Computed values

Na3Sr2EuBiAs2 (space group Amm2); r2SCAN+rVV10; absolute value of the spin moment μS at the Eu site (SOC included): 6.90 μ_B; total spin mag. moment incl. SO coupling: 6.98 μB per formula unit
CrAu8Al2 (space group C2/m); DFT-r2SCAN; absolute value of the spin moment μS at the Cr site (SOC included): 3.78 μ_B; total spin mag. moment incl. SO coupling: 4.20 μB per formula unit
Li2FeOsO6 (space group R3); r2SCAN+U; absolute value of the spin moment μS at the Fe site (SOC included): 3.86 μ_B; absolute value of the spin moment μS at the Os site (SOC included): 0.35 μ_B; total spin mag. moment incl. SO coupling: 4.04 μB per formula unit
W3Mn20C6 (space group R-3m); DFT-r2SCAN; absolute value of the spin moment μS at the C site (SOC included): 0.16 μ_B
Y2CoAuC (space group P4/mmm); DFT-r2SCAN; absolute value of the spin moment μS at the Co site (SOC included): 1.13 μ_B
Eu4CmO(BO3)3 (space group Cm); DFT-r2SCAN; absolute value of the spin moment μS at the Eu site (SOC included): 6.66 μ_B; Cm spin moment magnitude (with SOC): 6.15 μ_B; total spin mag. moment incl. SO coupling: 21.07 μB per formula unit
RaGdAgSe3 (space group Cmcm); r2SCAN+rVV10; absolute value of the spin moment μS at the Gd site (SOC included): 6.96 μ_B
Ti4MnIr5 (space group P4/mmm); DFT-r2SCAN; absolute value of the spin moment μS at the Mn site (SOC included): 3.97 μ_B; total spin mag. moment incl. SO coupling: 5.23 μB per formula unit
K2PdPtO4 (space group Amm2); DFT-r2SCAN; absolute value of the spin moment μS at the Pt site (SOC included): 0.47 μ_B; absolute value of the spin moment μS at the O site (SOC included): 0.21 μ_B
Fe6RhPt5 (space group Immm); DFT-r2SCAN; absolute value of the spin moment μS at the Fe site (SOC included): 3.29 μ_B; absolute value of the spin moment μS at the Rh site (SOC included): 0.79 μ_B; absolute value of the spin moment μS at the Pt site (SOC included): 0.41 μ_B; total spin mag. moment incl. SO coupling: 21.78 μB per formula unit
LiTlCe2S4 (space group Cmcm); r2SCAN+rVV10; absolute value of the spin moment μS at the Ce site (SOC included): 0.98 μ_B
AmMo(PO4)2 (space group C2/m); r2SCAN+U; absolute value of the spin moment μS at the Am site (SOC included): 5.36 μ_B; absolute value of the spin moment μS at the Mo site (SOC included): 1.73 μ_B
TiPdAu4 (space group P21/m); DFT-r2SCAN; absolute value of the spin moment μS at the Ti site (SOC included): 0.58 μ_B
CoNi2Pt6 (space group P-1); DFT-r2SCAN; absolute value of the spin moment μS at the Co site (SOC included): 2.24 μ_B; absolute value of the spin moment μS at the Ni site (SOC included): 0.98 μ_B; absolute value of the spin moment μS at the Pt site (SOC included): 0.33 μ_B; total spin mag. moment incl. SO coupling: 5.84 μB per formula unit
Ra2LaMoO6 (space group C2/m); r2SCAN+U; absolute value of the spin moment μS at the Mo site (SOC included): 0.52 μ_B
MnNiIr2 (space group P4/mmm); DFT-r2SCAN; absolute value of the spin moment μS at the Mn site (SOC included): 3.32 μ_B; total spin mag. moment incl. SO coupling: 3.16 μB per formula unit
K2MnUTe4 (space group P2/m); r2SCAN+rVV10; absolute value of the spin moment μS at the Mn site (SOC included): 4.52 μ_B; absolute value of the spin moment μS at the U site (SOC included): 2.14 μ_B; total spin mag. moment incl. SO coupling: 6.92 μB per formula unit
Ni2Pt3Au (space group P4/mmm); DFT-r2SCAN; absolute value of the spin moment μS at the Ni site (SOC included): 1.01 μ_B; total spin mag. moment incl. SO coupling: 2.81 μB per formula unit
HgCrMoF6 (space group P-31c); r2SCAN+U; absolute value of the spin moment μS at the Cr site (SOC included): 2.43 μ_B; absolute value of the spin moment μS at the Mo site (SOC included): 1.77 μ_B; total spin mag. moment incl. SO coupling: 6.00 μB per formula unit
Fr2Pu3O8(TeO3)2 (space group P-1); r2SCAN+U; absolute value of the spin moment μS at the Pu site (SOC included): 1.56 μ_B; total spin mag. moment incl. SO coupling: 5.63 μB per formula unit
K4Ac3US8 (space group R-3m); r2SCAN+rVV10; absolute value of the spin moment μS at the U site (SOC included): 2.48 μ_B
RhPd15Bi4 (space group P4/mmm); DFT-r2SCAN; absolute value of the spin moment μS at the Rh site (SOC included): 1.13 μ_B
CoNi2Bi2S2 (space group C2/m); DFT-r2SCAN; absolute value of the spin moment μS at the Co site (SOC included): 1.28 μ_B
K2CeSnSe4 (space group P2/m); r2SCAN+rVV10; absolute value of the spin moment μS at the Ce site (SOC included): 0.00 μ_B